Computed values

[r2SCAN meta-GGA] SrNi4Ge6 (space group I-42m, no. 121): ρ_calc = 7.10 g/cm3
[r2SCAN meta-GGA] Sc6FeAs2 (space group P-62m, no. 189): ρ_calc = 4.39 g/cm3
[r2SCAN meta-GGA] SrCuAlSi2 (space group I-4m2, no. 119): ρ_calc = 4.22 g/cm3
[r2SCAN meta-GGA] La3Ni8Cu (space group R3m, no. 160): ρ_calc = 8.71 g/cm3
[r2SCAN meta-GGA] HfPd6Ga (space group P4/mmm, no. 123): ρ_calc = 12.1 g/cm3
[r2SCAN meta-GGA] Ag2ZnZr2F14 (space group C2/m): ρ_calc = 4.42 g/cm3
[r²SCAN+U] WP2O7 (space group Pa-3, no. 205): ρ_calc = 4.17 g/cm3
[r2SCAN meta-GGA] Y3Sc3IrSi2 (space group P-62m, no. 189): ρ_calc = 5.31 g/cm3
[r²SCAN+U] CaCoF4 (space group I4/mcm, no. 140) (remark: elastically unstable): ρ_calc = 3.92 g/cm3
[r²SCAN+U] rhombohedral perovskite LaCrO3: ρ_calc = 6.75 g/cm3 [measured: LaCrO3 (perovskite, Pnma): density = 6.74 g/cm³]
[r2SCAN meta-GGA] Ba2Mg12In7 (space group P-3, no. 147) (remark: elastically unstable): ρ_calc = 4.06 g/cm3
[r2SCAN meta-GGA] Ta5Mn4Rh (space group P4/mmm): ρ_calc = 14.1 g/cm3
[r2SCAN meta-GGA] Sr2CuGa7 (space group P-4m2, no. 115): ρ_calc = 5.97 g/cm3
[r²SCAN+rVV10] Ba3NbP4 (space group Pnma): ρ_calc = 4.53 g/cm3
[r²SCAN+rVV10] Mg3GeTe4 (space group I-42m): ρ_calc = 3.96 g/cm3
[r²SCAN+rVV10] Pb4SeBr6 (space group Imm2, no. 44): ρ_calc = 6.84 g/cm3 [measured: density = 6.84 g/cm³ (orthorhombic, experimental, not from X-rays)]
[r2SCAN meta-GGA] BaAu2Sn2 (space group I4/mmm, no. 139): ρ_calc = 9.52 g/cm3
[r2SCAN meta-GGA] CaLa2Al2 (space group Cmmm, no. 65): ρ_calc = 3.79 g/cm3
[r²SCAN+rVV10] Ta3Te2Se4 (space group P3m1, no. 156): ρ_calc = 8.30 g/cm3
[r2SCAN meta-GGA] Ba2MgSn7 (space group P-4m2, no. 115): ρ_calc = 5.74 g/cm3
[r2SCAN meta-GGA] NiPt5Sb (space group P4/mmm, no. 123): ρ_calc = 16.6 g/cm3
[r2SCAN meta-GGA] KMo6S8 (space group R-3, no. 148): ρ_calc = 4.89 g/cm3
[r2SCAN meta-GGA] YF3 (space group P6_3cm, no. 185): ρ_calc = 5.28 g/cm3 [measured: YF3 (orthorhombic YF3 type, Pnma): density = 5.069 g/cm³ (X-ray density, X-ray diffraction)]
[r2SCAN meta-GGA] BaSr3Ca12 (space group P4/mmm, no. 123): ρ_calc = 1.95 g/cm3